Calculated properties

[r2SCAN+D3(BJ)] Ti2NAs(11-20) surface (space group R3m, no. 160), film 6.3 angstroms in thickness: electronic density of states near the Fermi level (within about 0.2 eV) = 0.533 states/eV per atom
[HSE06] ZrSc3(110) surface (space group P4/mmm, no. 123), film 6.8 angstroms in thickness: electronic density of states near the Fermi level (within about 0.2 eV) = 1.272 states/eV per atom
[r²SCAN] Ga3Co4V(100) surface (space group I4/mmm, no. 139), film 10.0 angstroms in thickness (remark: doubtful: the cell isn't fully relaxed): electronic density of states near the Fermi level (within about 0.2 eV) = 0.500 states/eV per atom, spin polarization near E_F = 0.30 %, largest local spin magnetic moment μ_spin = 1.241 μ_B
[r2SCAN+SOC] Zn6Pd3La2(10-10) surface (space group P-62m, no. 189), film 19.8 angstroms in thickness: electronic density of states near the Fermi level (within about 0.2 eV) = 0.481 states/eV per atom
[SG4] TiTa2Nb2 (space group C2/m), (100) surface, 6.7 Å film: electronic density of states near the Fermi level (within about 0.2 eV) = 1.371 states/eV per atom
[PBEsol] Sc5YS6(010) surface (space group C2/m, no. 12), film 16.5 angstroms in thickness: electronic density of states near the Fermi level (within about 0.2 eV) = 0.462 states/eV per atom
[PBEsol] Mo8W3Nb(010) surface (space group Cmmm, no. 65), film 4.7 angstroms in thickness: electronic density of states near the Fermi level (within about 0.2 eV) = 1.816 states/eV per atom
[r2SCAN+D3(BJ)-ATM] ZnHf3O (space group Cmcm, no. 63): electronic density of states near the Fermi level (within about 0.2 eV) = 0.514 states/eV per atom
[AM05] V5Nb(10-10) surface (space group P-3m1, no. 164), film 7.4 angstroms in thickness: electronic density of states near the Fermi level (within about 0.2 eV) = 1.603 states/eV per atom
[r²SCAN] RuTiO4(001) surface (space group P21/c, no. 14), film 9.7 angstroms in thickness: electronic density of states near the Fermi level (within about 0.2 eV) = 0.325 states/eV per atom
[HSEsol] LaNi2Ga (space group P63/mmc), (10-10) surface, 14.4 Å film: electronic density of states near the Fermi level (within about 0.2 eV) = 0.514 states/eV per atom
[PBEsol] ScSeS (space group C2/m, no. 12): electronic density of states near the Fermi level (within about 0.2 eV) = 0.102 states/eV per atom
[rMS-RPBEl] ordered Ta0.5Nb0.5Mo (space group P4/mmm, no. 123): electronic density of states near the Fermi level (within about 0.2 eV) = 0.600 states/eV per atom, average v_F = 7.337 10⁵ m/s
[HSE06] AlCu5Pt6(010) surface (space group Cmmm, no. 65), film 17.6 angstroms in thickness: electronic density of states near the Fermi level (within about 0.2 eV) = 0.300 states/eV per atom
[OFR2] Sc4Ir2Rh (space group R-3m), (0001) surface, 21.9 Å film: electronic density of states near the Fermi level (within about 0.2 eV) = 0.571 states/eV per atom
[HSE06] Al5AgCo4(110) surface (space group P4/mmm, no. 123), film 8.0 angstroms in thickness: electronic density of states near the Fermi level (within about 0.2 eV) = 0.292 states/eV per atom
[PBEsol] AgMgBa(100) surface (space group P4/nmm, no. 129), film 7.0 angstroms in thickness (remark: doubtful): electronic density of states near the Fermi level (within about 0.2 eV) = 0.867 states/eV per atom
[WC] Ti3TaIn2 (space group P4/mmm), (110) surface, 4.6 Å film: electronic density of states near the Fermi level (within about 0.2 eV) = 1.482 states/eV per atom
[r²SCAN] Sn2Pd2La(110) surface (space group C2/m, no. 12), film 13.0 angstroms in thickness: electronic density of states near the Fermi level (within about 0.2 eV) = 0.478 states/eV per atom
[LDA] In3AuTi4(110) surface (space group P4/mmm, no. 123), film 6.2 angstroms in thickness: electronic density of states near the Fermi level (within about 0.2 eV) = 1.382 states/eV per atom
[r²SCAN] Ga2ZnSr2(010) surface (space group C2/m, no. 12), film 7.1 angstroms in thickness: electronic density of states near the Fermi level (within about 0.2 eV) = 0.624 states/eV per atom
[r2SCAN+SOC] CuRhYLa(110) surface (space group F-43m, no. 216), film 9.9 angstroms in thickness (remark: doubtful): electronic density of states near the Fermi level (within about 0.2 eV) = 0.829 states/eV per atom
[r2SCAN+rVV10] Al8Rh2Fe(001) surface (space group Immm, no. 71), film 10.7 angstroms in thickness (remark: not the ground state; doubtful): electronic density of states near the Fermi level (within about 0.2 eV) = 0.273 states/eV per atom
[rev-vdW-DF2] CuWTa2, thin (110)-oriented layer, ≈9-Å-thick layer: electronic density of states near the Fermi level (within about 0.2 eV) = 0.826 states/eV per atom